{"compound": "α-GaN", "system": "Sb_Ga", "method": "DD-RSH-CAM", "remark": "a charge may not be stable", "full width at half maximum of the emission band at 300 K for hole capture at charge +1 [eV]": 0.59}
{"compound": "monoclinic HfO2", "system": "F diffusing interstitially, path: the lowest for long-range travel within one plane, charge -1", "method": "r2SCAN", "remark": "not checked against measurements", "migration barrier at a hydrostatic volumetric strain of -1.5% [eV]": 1.732, "migration barrier at a hydrostatic volumetric strain of +1.5% [eV]": 1.287, "activation energy for migration with uniaxial stress along [100] giving -1% strain [eV]": 1.619, "activation energy for migration with uniaxial stress along [100] giving +1% strain [eV]": 1.396}